crystal	system	theory	remark	result
otherwise hydrogen-covered silicon (001)-(2×1) surface	reaction NH3(g) → NH2* + H* (dissociative adsorption) at the two atoms of one dimer (bare Si and bare Si), 2.36 nm² simulation cell	r2SCAN+rVV10	not checked against measurements	E_ads before reaction (negative = bound) -1.41 eV; reaction energy relative to the separated reactants -2.45 eV
α-cristobalite SiO2(101) with 4.9 single silanols per nm²	reaction O-Zr(NMe2)3* + H → O-Zr(NMe2)2* + HNMe2 (ligand's removal by a hydrogen atom; following O-H* + Zr(NMe2)4 → O-Zr(NMe2)3* + HNMe2; the grafted Zr is bonded to one O and one OH of the surface), 1.63 nm² cell	HSE06-D3(BJ)//r2SCAN+rVV10	not checked against measurements; an electron probably moves on adsorption; the surface has already gained unpaired spins	E_ads before reaction (negative = bound) -0.50 eV